crystal & symmetry & system & method & remark & result \\
\hline
zirconium disilicide (ZrSi$_{2}$) & Cmcm, orthorhombic & vacancy-assisted ruthenium migration, Zr-site substitution with a V_Zr partner, c < a < b setting & RPBE on r2SCAN geometries & not checked against measurements & solute–vacancy binding energy (positive = attractive) 0.17 eV \\
wurtzite GaN & P63mc & Zn on Ga's site next to a vacancy of N, net spin 0 μB at charge +2 and 1 μB at charge +1 & DFT-r2SCAN & one charge is never the lowest (negative U); such barriers missed their lab check, and real ones can be far lower & Marcus barrier for electron capture in charge state +2 0.38 eV; classical hole capture barrier at charge +1 from the configuration coordinate diagram 0.06 eV; hole capture barrier from Marcus theory (initial charge state +1) 0.06 eV \\